We ran optB86b-vdW on NiSe2 (P63/mmc, No. 194) and found that its mean density of states in a window of roughly ±0.2 eV centred on EF is 0.574 states/eV per atom.

When RuPt (Pm-3m, No. 221) (lattice fixed to that of RuAl) is calculated with MS2, the mean density of states in a window of roughly ±0.2 eV centred on EF is 1.138 states/eV per atom and the mean carrier speed at the Fermi energy is 4.825 10⁵ m/s.